DFT results

Calculations on Zn₂GeSe₄(0 0 1) [I4̄] (different surface termination) with DFT (r2SCAN) yield a specific surface energy of 0.63 J m-2.
With r2SCAN+rVV10, we obtain for PdPt₂Te₆ [P3̄1m] a net spin moment of 0.00 Bohr magnetons per atom.
With DFT (r2SCAN), we obtain for Ba₈Sr₈ZrTi₁₅O₄₈(1 1 2) [I4mm] a specific surface energy of 1.45 J m-2.
With DFT (r2SCAN), we obtain for Ba₂ZrSnO₆(2 1 0) [Fm3̄m] a specific surface energy of 1.46 J m-2.
Calculations on Tl2Zn3F8 [R-3m] with r2SCAN+U, scaled to measurement yield a Mn²⁺ emission energy (r2SCAN+U) of 1.96 eV.
Calculations on Nb₂AlC MAX phase [P6₃/mmc] with DFT (PBEsol) yield a volume per atom of 14.3 Å^3/atom.
Calculations on La₆Ge₃N₂(0 0 1) [I4/mmm] with DFT (r2SCAN) yield a work function of 2.51 eV.
With DFT (PBEsol), we obtain for YCu₂Zn₉ [I4₁/amd] a calculated band-gap energy of 0.00 eV.
Calculations on Na₂Ba₂Mg₁₅ [R3̄m] with r2SCAN+rVV10 yield a density ρ of 2.19 g cm⁻³, an energy relative to the most stable decomposition products of 28 meV/atom, a cohesive energy (E_coh) of 1.83 eV per atom and an electronic DOS g(EF) of 0.52 per eV per atom.
With hybrid DFT (HSE06), we obtain for Mg₂FeNb₂O₈ [C2/c] a calculated band-gap energy of 2.38 eV.
Calculations on SrPd₃P₂(0 0 1) [C2/m] with RPBE yield a work function of 2.13 eV.
With r2SCAN+rVV10, we obtain for TlCuTe [P4/nmm] a net spin moment of 0.00 Bohr magnetons per atom.